Boltzmann equation in r2SCAN run on AlRhO3 in R3m, no. 160, temperature: 300 finished: average κL at 300 K (BTE, r2SCAN) = 90.47 W m⁻¹ K⁻¹, minimum over directions of the r2SCAN lattice thermal conductivity (LTC) at 300 K = 47.5 W m⁻¹ K⁻¹, ratio of largest to smallest principal lattice thermal conductivity at 300 K from the phonon Boltzmann equation at the r²SCAN level = 2.35, mean relative phonon linewidth at 300 K (BTE, r2SCAN) = 0.41 %, relative coherence contribution to the lattice thermal conductivity at 300 K (BTE, r2SCAN) = 0.21 %
Boltzmann equation in r2SCAN run on Y2W3O12 in P21/c, no. 14, temperature: 300 finished: average κL at 300 K (BTE, r2SCAN) = 0.89 W m⁻¹ K⁻¹, lowest directional κL at 300 K (r2SCAN, phonon BTE) = 0.79 W m⁻¹ K⁻¹, average frequency-normalised phonon broadening at 300 K at the r2SCAN level = 4.4 %, relative coherence contribution to the lattice thermal conductivity at 300 K (BTE, r2SCAN) = 65.00 %
Boltzmann equation in r2SCAN run on TlLa2Mo2O8(AsO4) in C2/c, no. 15, temperature: 300 finished: average κL at 300 K (BTE, r2SCAN) = 1.09 W m⁻¹ K⁻¹, lowest directional κL at 300 K (r2SCAN, phonon BTE) = 0.92 W m⁻¹ K⁻¹, ratio of largest to smallest principal lattice thermal conductivity at 300 K from the phonon Boltzmann equation at the r²SCAN level = 1.40, average frequency-normalised phonon broadening at 300 K at the r2SCAN level = 3.4 %, relative coherence contribution to the lattice thermal conductivity at 300 K (BTE, r2SCAN) = 40.30 %
Boltzmann equation in r2SCAN run on La3Au3Bi3As in R3c, no. 161, temperature: 300 finished: average κL at 300 K (BTE, r2SCAN) = 1.04 W m⁻¹ K⁻¹, lowest directional κL at 300 K (r2SCAN, phonon BTE) = 0.99 W m⁻¹ K⁻¹, ratio of largest to smallest principal lattice thermal conductivity at 300 K from the phonon Boltzmann equation at the r²SCAN level = 1.14, mean relative phonon linewidth at 300 K (BTE, r2SCAN) = 2.21 %, relative coherence contribution to the lattice thermal conductivity at 300 K (BTE, r2SCAN) = 10.79 %